According to GGA-PBEsol, InAl2N3(010) (Cc, No. 9) (d_slab = 9.7 Å) has a VBM depth below vacuum of 5.30 eV. According to TASK, Fr2SnI4(100) (I4/mmm, No. 139) (d_slab = 9.2 Å) has a VBM depth below vacuum of 4.76 eV. At the HSE level, the (100) surface of Sr3V2O8 (strontium orthovanadate) (C2, No. 5) (d_slab = 4.4 Å) shows a VBM depth below vacuum of 6.31 eV. According to r²SCAN, the (010) surface of MgCu2SiSe3Te (Cm) (4.1 Å film) has a VBM depth below vacuum of 5.66 eV. At the HSE level, InAl4As3Sb2(010) (Cm, No. 8) (d_slab = 6.3 Å) shows a VBM depth below vacuum of 5.55 eV. According to GGA-PBEsol, the (11-20) surface of YH2Cl (P6/mmm) (11.4 Å film) has a VBM depth below vacuum of 4.68 eV. At the LDA level, a sheet of N2S3Cl2 (thiodithiazyl dichloride) (remark: doubtful) shows a VBM depth below vacuum of 6.38 eV. At the HISS level, the (010) surface of CoPS (cobalt phosphosulfide) (Pmn21, No. 31) (d_slab = 4.4 Å) shows a VBM depth below vacuum of 5.74 eV. According to r²SCAN, BaAgSeF(100) (P4/nmm, No. 129) (d_slab = 4.3 Å) has a VBM depth below vacuum of 4.31 eV. According to r²SCAN+D3(BJ)+SOC, the (110) surface of SnGe3 (I-42d) (4.2 Å film, hydrogen-capped) has a VBM depth below vacuum of 5.02 eV. According to GGA-PBEsol, Sr2CaP4(010) (Fdd2, No. 43) (d_slab = 4.3 Å) has a VBM depth below vacuum of 3.22 eV. At the HSE level, Ca2PbBr6(10-10) (P-31m, No. 162) (d_slab = 12.6 Å) shows a VBM depth below vacuum of 7.12 eV. At the r²SCAN level, Li2YO6I(11-20) (R-3, No. 148) (d_slab = 5.1 Å) shows a VBM depth below vacuum of 6.28 eV. At the HSE level, ordered CsCl0.75Br0.25(100) (I4/mmm, No. 139) (d_slab = 3.5 Å) shows a VBM depth below vacuum of 6.22 eV. According to r²SCAN, Si4CGe3(11-20) (P3m1, No. 156) (d_slab = 7.4 Å) has a VBM depth below vacuum of 5.08 eV. According to r²SCAN, zircon-type scandium vanadate(110) (I41/amd, No. 141) (d_slab = 9.6 Å) has a VBM depth below vacuum of 8.07 eV. At the r²SCAN level, PbCdSnS3(11-20) (P3m1, No. 156) (d_slab = 8.1 Å) shows a VBM depth below vacuum of 4.87 eV. According to r²SCAN, MgZr3Pt2PdAl2(110) (Amm2, No. 38) (d_slab = 3.5 Å) has a VBM depth below vacuum of 3.76 eV. At the HSE level, LaCrF6(001) (Fm-3m, No. 225) (d_slab = 12.6 Å) shows a VBM depth below vacuum of 8.15 eV. According to HSE, BaRu2O8(110) (C2/m, No. 12) (d_slab = 14.1 Å) has a VBM depth below vacuum of 7.14 eV. At the HSE06+D3(BJ) level, a (11-20) film of ordered Mg0.5Hg0.5I (with a thickness of about 8 Å, orientation given in the ordered crystal's own axes) shows a VBM depth below vacuum of 5.28 eV. At the HSE level, Cd3S2Se(010) (Fdd2, No. 43) (d_slab = 12.5 Å) shows a VBM depth below vacuum of 6.49 eV. According to rSCAN, GaAl4PAs4(010) (Cm, No. 8) (d_slab = 8.0 Å) has a VBM depth below vacuum of 5.70 eV. According to r²SCAN+rVV10, ordered Si0.5Ge0.25Sn0.25(100) (Fmm2, No. 42) (12.1 Å slab, dangling bonds saturated with H) has a VBM depth below vacuum of 4.58 eV.